Computed values

Within HISS, O interstitial near the o-HfO2(100)/a-SiO2 interface (in a-SiO2 0.5 Å from interface 1, nearest neighbours 1 Hf + 1 O when q = +1, 1 Hf + 1 Si when q = -2) (remark: one site in one model; a metastable level in HSE06; the same calculation in HSE06 missed its lab check) is found to have a transition level above valence band of orthorhombic HfO2 (+1/0) of 2.68 eV, a transition level above valence band of orthorhombic HfO2 (0/-1) of 3.05 eV and a transition level above valence band of orthorhombic HfO2 (-1/-2) of 2.17 eV.